Calculated properties

Q: What does PBE0-D3(BJ) give for gaseous [YF3]2?
A: The shortest Y-F distance (centre to ligand) is 1.979 Å, the longest Y-F distance (centre to ligand) is 2.190 Å, the intrinsic atomic orbital charge on the central Y is 1.67 e, the Bader charge on the central Y is 2.35 e and the distance between the two central atoms is 3.511 Å.